At the GFN1-xTB (tight binding) level, Ga5As4Sb [R3m] (remark: without LO-TO splitting) shows a top zone-centre optical mode of 244 cm^-1.
At the PBEsol+SOC level, tetragonal WMn2Pt [#123] shows a total magnetic moment per atom of 0.47 μB per atom.
At the DFT-HSE06 level, BaMg2Bi2 [I4/mmm] shows a computed E_g (direct) of 0.904 eV.
At the DFT-HSE06 level, cubic Zr3Ga [#223] shows a density of electronic states g(E) within roughly 0.2 eV on either side of the Fermi level of 0.881 states/eV per atom, a Hill-averaged shear modulus G_H of 58.48 GPa, an E_VRH of 148.2 GPa, an elastic stiffness coefficient c11 of 199.0 GPa, an elastic stiffness coefficient c12 of 59.58 GPa and an elastic stiffness coefficient c44 of 52.00 GPa.